Simulation summary

crystal; space group; method; result
Sc3Pt2In3; P-62m; DFT-r2SCAN; "average Bader volume of Sc 11.2 Å^3; average Bader volume of Pt 26.5 Å^3; average Bader volume of In 25.2 Å^3"
Al5As3S3; Pmm2; DFT-r2SCAN; calculated Eg^dir 1.97 eV
La2PdAu; P21/m; DFT-r2SCAN; "reflectance at a wavelength of 450 nm 41 %; reflectance at a wavelength of 550 nm 46 %; reflectance at a wavelength of 633 nm 53 %; reflectance at a wavelength of 650 nm 54 %"
Pd2TiSn; P4/mmm; DFT-HSE06; calculated VBM–CBM gap 0.00 eV